MgNiPtGa (I-4m2); r2SCAN; plasma frequency: 6.41 eV; rms Fermi velocity: 8.74 ×10⁵ m/s; resistivity times mean free path: 11.3 ×10⁻¹⁶ Ω m²; lowest plasma frequency: 5.09 eV; highest plasma frequency: 8.45 eV; resistivity times mean free path along best axis: 6.67 ×10⁻¹⁶ Ω m²
KU(PO4)2 (R-3); r²SCAN+U; electrons per atom (filled shells, K 3p): 6.0; band centre from the valence band top (filled shells, K 3p): -10.99 eV; electrons per atom (filled shells, U 6d): 1.5; band centre from the valence band top (filled shells, U 6d): -4.51 eV; electrons per atom (filled shells, U 5f): 2.5; band centre from the valence band top (filled shells, U 5f): -1.47 eV
Mg2PdGa (P6_3/mmc); r2SCAN; permittivity at 633 nm (ε1): -3.2; permittivity at 633 nm (ε2): 20
Ga7Sn (I4/mmm), Mössbauer signal from 119Sn nuclei; r2SCAN; isomer shift against CaSnO3 or SnO2 (Sn): 2.63 mm/s; quadrupole splitting (Sn): -0.73 mm/s; field gradient Vzz (Sn): 8.81 ×10²¹ V/m²; field gradient's asymmetry (Sn): 0.00
Au4Ga (Cmmm); r2SCAN; states at Fermi level with spin-orbit coupling: 0.32 per eV per atom
Sr2IrSn8 (P4/mmm); r2SCAN; reflectance (450 nm): 64 %; reflectance (550 nm): 69 %; reflectance (633 nm): 71 %; reflectance (650 nm): 71 %
Nd2CoGe2 (C2/m); r2SCAN; elastic constant (C44): 57.6 GPa; elastic constant (C55): 41.6 GPa; elastic constant (C66): 56.2 GPa; elastic constant (C15): -13.6 GPa; elastic constant (C25): 3.3 GPa; elastic constant (C35): 5.4 GPa
TiCr2Al5 (I4/mmm); r2SCAN; magnetic moment: 0.0 μB/atom
sodium beryllate (P2_1/c); r2SCAN; distance to the next valence band: 0.00 eV
La4Ni3In16 (P4/mmm); r2SCAN; bulk modulus: 66 GPa
Ca2YWO6 (C2/m); r²SCAN+U; distance to the next valence band of its spin: 2.31 eV
YFe2B6 (Immm); r2SCAN; resistivity times mean free path along worst axis: 42.0 ×10⁻¹⁶ Ω m²
IrPSe (Pca21); HSE06; calculated least direct gap: 2.85 eV; calculated band gap with spin-orbit coupling: 2.04 eV; calculated least direct gap with spin-orbit coupling: 2.72 eV
Cu2Mn3Ti(PO4)6 (P1); r²SCAN+U; elastic constant (C44): 51.0 GPa; elastic constant (C55): 48.7 GPa; elastic constant (C66): 43.5 GPa; elastic constant (C14): 11.6 GPa; elastic constant (C15): -3.3 GPa; elastic constant (C16): 2.4 GPa
Y3Pd7Ga4 (C2/m); r2SCAN; electrons per atom (filled shells, Y 4d): 1.9; band centre from the Fermi level (filled shells, Y 4d): -2.73 eV; electrons per atom (filled shells, Pd 4d): 9.3; band centre from the Fermi level (filled shells, Pd 4d): -3.43 eV; electrons per atom (filled shells, Ga 4s): 1.2; band centre from the Fermi level (filled shells, Ga 4s): -6.95 eV
Hg5O4Br2 (Ibam); r2SCAN; mean Bader basin volume (Hg): 21.5 Å³; mean Bader basin volume (O): 12.9 Å³; mean Bader basin volume (Br): 30.4 Å³